Simulation summary

When a neutral C interstitial in TiCo2Al5 in I4/mmm (32-atom cell, from the pure elements) is calculated with vdW-DF2 (remark: doubtful: it includes the strain energy of another functional's geometry), the formation energy is 0.42 eV.
We ran PBEsol on La2Pt2Pd4B in I4/mmm and found that its mean density of states in a window of roughly ±0.4 eV centred on EF is 0.352 states/eV per atom.
We ran PBEsol on Ca6La3Al2GaN3 in C2/m and found that its calculated density is 3.888 g/cm3, its nearest-neighbor distance averaged over all atoms is 2.629 Å, its length of lattice vector a is 12.15 Å, its unit-cell parameter b is 6.823 Å, its lattice constant c is 8.482 Å and its conventional unit-cell parameter β is 92.13 deg.
We ran r2SCAN on CaZnPH in R-3m, #166 and found that its cell volume per atom is 16.6 A^3/atom.
We ran MS-B86bl on the (100) facet of CdC4N2H4Cl2 in C2/m, #12 (17.3 Å thick film) and found that its calculated minimum direct band gap is 2.899 eV.
We ran r2SCAN on Cu replacing Au (Cu_Au) (site 1 of 2) in BaLaAu4 in I-4m2, #119 (1-in-20 replacement) and found that its length of lattice vector a is 4.272 Å, its lattice constant c is 17.57 Å, its mean distance between the dopant and its 3 nearest neighbours is 2.519 Å and its relative change in mean atomic volume is -0.839 %.
We ran HSE06 on P replacing Se (P_Se) (site 1 of 2) in ordered PbS0.625Se0.375 in P2/m, #10 (1-in-6 replacement) and found that its calculated maximum bandgap in the neighbourhood of the Fermi energy is 0.547 eV and its calculated occupied-unoccupied gap is 0.000 eV.
We ran PBEsol on Sr2Ag6Sn in P-3m1, #164 and found that its elastic stiffness coefficient c33 is 80.07 GPa, its elastic stiffness coefficient c44 is 9.00 GPa, its VRH Poisson's ratio is 0.437, its longitudinal sound velocity vl (polycrystalline) is 3.122 km s⁻¹, its S-wave velocity of the polycrystalline material is 1.046 km s⁻¹ and its ΘD (elastic) is 126.1 K.
We ran AM05 on the (010) facet of InAl2As3 in Cc, #9 (12.3 Å thick film) (remark: doubtful: it includes the strain energy of another functional's geometry) and found that its surface energy is 0.64 J/m^2.
When the (010) facet of La2IrPd in P21/m, #11 (6.5 Å thick film) is calculated with N12, the mean density of states in a window of roughly ±0.2 eV centred on EF is 0.825 states/eV per atom.
When Cu2In3 in P-3m1 is calculated with r2SCAN+SOC, the mean density of states in a window of roughly ±0.4 eV centred on EF is 0.334 states/eV per atom.
When FePd4CoPt3 in Cm, #8 is calculated with EAM (force field), the S-wave velocity of the polycrystalline material is 2.138 km s⁻¹ and the ΘD (elastic) is 297.9 K.